{"formula": "AlO9ScY4", "sg": "P21/c", "xc": "AM05", "remark": "doubtful: it includes the strain energy of another functional's geometry", "energy of mixing from Y4Al2O9 and Y4Sc2O9 in the P21/c structure [meV/atom]": 16.91}